| Compound | Symmetry | Theory | Result |
|---|---|---|---|
| Ni2AuAl2 | P4/mbm | r2SCAN | unscreened Drude plasma frequency ħω_p 5.16 eV; lowest of the three principal unscreened plasma energies 4.98 eV; energy of the lowest plasmon mode 17.14 eV; opaque-surface solar absorptance α_sol 42 %; visible transmittance T_vis at a film thickness of 10 nm 19 %; spectral extent of optical hyperbolicity 0.00 eV |
| Ag4ZnGa4 | I4/mmm | r2SCAN | unscreened Drude plasma frequency ħω_p 6.72 eV; lowest of the three principal unscreened plasma energies 5.88 eV; energy of the lowest plasmon mode 11.70 eV; −Re(ε)/Im(ε) at a wavelength of 633 nm 1.3; opaque-surface solar absorptance α_sol 19 %; visible transmittance T_vis at a film thickness of 10 nm 15 % |
| Mg3InSn2 | Cmmm | r2SCAN | unscreened Drude plasma frequency ħω_p 9.09 eV; lowest of the three principal unscreened plasma energies 7.97 eV; energy of the lowest plasmon mode 12.43 eV; −Re(ε)/Im(ε) at a wavelength of 633 nm 0.52; opaque-surface solar absorptance α_sol 18 %; visible transmittance T_vis at a film thickness of 10 nm 17 % |
| Ag7In2Ga2 | C2/m | r2SCAN | unscreened Drude plasma frequency ħω_p 5.69 eV; lowest of the three principal unscreened plasma energies 5.29 eV; energy of the lowest plasmon mode 9.83 eV; −Re(ε)/Im(ε) at a wavelength of 633 nm 1.0; opaque-surface solar absorptance α_sol 23 %; visible transmittance T_vis at a film thickness of 10 nm 20 % |
| Ca2MgAg3Ga4 | P-4m2 | r2SCAN | unscreened Drude plasma frequency ħω_p 6.25 eV; lowest of the three principal unscreened plasma energies 5.44 eV; energy of the lowest plasmon mode 11.83 eV; −Re(ε)/Im(ε) at a wavelength of 633 nm 2.0; opaque-surface solar absorptance α_sol 25 %; visible transmittance T_vis at a film thickness of 10 nm 47 % |
| Sr2Ag6Zn3 | R-3c | r2SCAN | unscreened Drude plasma frequency ħω_p 4.89 eV; energy of the lowest plasmon mode 7.56 eV; −Re(ε)/Im(ε) at a wavelength of 633 nm 1.1; opaque-surface solar absorptance α_sol 26 %; visible transmittance T_vis at a film thickness of 10 nm 32 %; spectral extent of optical hyperbolicity 0.00 eV |
| Ba2SrAg3 | P4/mmm | r2SCAN | unscreened Drude plasma frequency ħω_p 4.17 eV; lowest of the three principal unscreened plasma energies 3.94 eV; energy of the lowest plasmon mode 6.78 eV; opaque-surface solar absorptance α_sol 47 %; visible transmittance T_vis at a film thickness of 10 nm 40 %; spectral extent of optical hyperbolicity 0.00 eV |
| LaCu2Sn | P63/mmc | r2SCAN | unscreened Drude plasma frequency ħω_p 3.89 eV; lowest of the three principal unscreened plasma energies 3.05 eV; energy of the lowest plasmon mode 12.91 eV; opaque-surface solar absorptance α_sol 47 %; visible transmittance T_vis at a film thickness of 10 nm 24 %; spectral extent of optical hyperbolicity 0.00 eV |